Calculated properties

- MgO, O_i, N↑ − N↓ equivalent to 1 μB at q = -1 and 0 μB at q = -2: DFT-HSE06 (remark: one charge is never the lowest (negative U); the carrier changes its orbital on the way; one vibration describes it poorly; from an extrapolated curve; such barriers missed their lab check, and real ones can be far lower) hole capture barrier E_b (classical, CCD, initial charge state q = -2) 1.61 eV